{"compound": "Zr2AlKO6", "space_group": "Amm2", "method": "PBEsol", "electron band mass [mₑ]": 0.63}
{"compound": "HgSiO3", "space_group": "C2/m", "method": "PBEsol", "average of the 6 shortest interatomic distances from the Si site [Å]": 1.812}
{"compound": "B2 RbCl", "system": "(110)-plane biaxial strain: +0.5%", "method": "GLLB-SC", "electron band mass [mₑ]": 0.41, "experimental value": "unstrained RbCl (Fm-3m): electron mass = 1.03 m_e (polaron mass, cyclotron resonance)"}
{"compound": "YScN2", "space_group": "P4/mmm", "method": "PET-MAD-S 1.6 (machine-learned potential)", "compression modulus [GPa]": 162}